DFT results

DFT (PBE) gives a neutral Mo monovacancy (site 2 of 2) in molybdenum mononitride (MoN) (P6_3/mmc) (32-atom supercell, Mo-rich conditions) (remark: doubtful: it includes the strain energy of another functional's geometry) a formation energy of -0.50 eV.

r2SCAN+D4 predicts that a neutral F monovacancy (site 1 of 3) in MgZn3F8 (magnesium zinc fluoride) (Immm) (36-atom cell, chemical potentials of the pure elements) (remark: doubtful: it includes the strain energy of another functional's geometry) has a formation energy of 6.21 eV.